DFT results

| crystal | symmetry | system | method | result | observed |
|---|---|---|---|---|---|
| KHf2N3 | #164 | - | GGA-PBEsol | calculated smallest direct gap 2.364 eV | - |
| Hg4Zn2S3Se3 | #156 | -2.25% biaxial strain in the (0001) plane, other dimensions held | HSE06 | calculated smallest direct gap 0.432 eV; energy relative to the unstrained cell 10.67 meV/atom; mean in-plane stress, positive in tension -3.101 GPa | - |
| ScAlTa2O8 | #10 | - | revPBE0 | calculated smallest direct gap 4.676 eV | - |
| B3N2P | I-4m2 | - | SCAN | calculated smallest direct gap 2.007 eV | - |
| Be2SnSiP4 | #82 | - | HSE06 | calculated smallest direct gap 1.935 eV | - |
| AlB4P3As2 | #160 | at 6 GPa | vdW-DF2 | calculated smallest direct gap 1.808 eV | - |
| MgTiF6 | Fm-3m | - | evGW@r2SCAN | calculated smallest direct gap 11.80 eV | - |
| RbScMgBr6 | P312 | - | N12-SX | calculated smallest direct gap 4.711 eV | - |
| Tl2SnMg2Te4 | #12 | - | HSE06 | calculated smallest direct gap 1.610 eV | - |
| 4H-SiC | #186 | - | PBEsol+D3 | calculated smallest direct gap 3.251 eV | SiC (cubic, F-43m): smallest direct gap = 6.0 eV (300 K) |
| NaCdPO4 | #82 | -1.5% biaxial strain in the (100) plane | r2SCAN+D3(BJ) | calculated smallest direct gap 4.285 eV | - |
| MgZnS2 | Pna21 | +0.5% biaxial strain in the (001) plane | r2SCAN+D4 | calculated smallest direct gap 3.487 eV | - |
| ScBrI2 | C2/m | at 6 GPa | DSH | calculated smallest direct gap 2.556 eV | - |
| Ga2Al2B3As7 | #119 | - | r2SCAN0+SOC | calculated smallest direct gap 2.058 eV | - |
| VRhSn | #216 | - | HLE17 | calculated smallest direct gap 0.581 eV | - |
| ordered Mg0.5Hg0.5O | #166 | at 12 GPa | HSE06 | calculated smallest direct gap 3.487 eV | - |
| SnSi2Ge3 | I-4m2 | - | HSE06 | calculated smallest direct gap 0.793 eV | - |
| KNa2Au3BiSb | R3m | - | r2SCANh | calculated smallest direct gap 0.799 eV | - |
| Au2Al2SSe3 | #5 | - | GGA-PBEsol | calculated smallest direct gap 1.808 eV | - |
| SnB2TiO6 | #148 | - | HISS | calculated smallest direct gap 3.695 eV | - |
| Zr2SnS5Se | #156 | at 1 GPa | HSE06+D3(BJ) | calculated smallest direct gap 1.826 eV | - |
| Mg2C3 | #12 | - | r2SCAN+D4 | calculated smallest direct gap 2.669 eV | - |
| CaSiAs2 | #122 | - | HSE06 | calculated smallest direct gap 2.093 eV; hole mass (harmonic mean over directions) 0.291 m_e | - |
| ordered Cs0.5Na0.5S | #44 | - | M05-2X | calculated smallest direct gap 4.763 eV | - |